crystal; symmetry; theory; result
parahibbingite (ferrous hydroxychloride); -; DFT (r2SCAN); "maximum on-site magnetic moment 3.46 Bohr magnetons; magnetic polarization J 0.00 T; FM stabilisation energy against the most favourable competing order -51 meV per magnetic atom"
CoMnO₃; C2/m; DFT (r2SCAN); "volumetric mass density 5.27 g/cm3; ΔE vs. competing phases 47 meV/atom; atomization energy per atom 4.99 eV/atom; total DOS at the Fermi energy 0.15 per eV per atom"